With r2SCAN, we obtain for SnPO3Cl3 [P-1] (remark: the crystal is unstable) a ΔE for O<sub>2</sub> release of 5.61 eV per molecule.